Q: What does DFT-PBEsol give for S solute at the Σ9(114)[1$\bar{1}$0] STGB in fcc Cu (Γ = 1/1.08 atoms/nm²) (remark: the same calculation in r2SCAN missed its lab check)?
A: The solute segregation energy to the lowest-energy site from a substitutional site in bulk Cu (negative if bound) is -0.49 eV.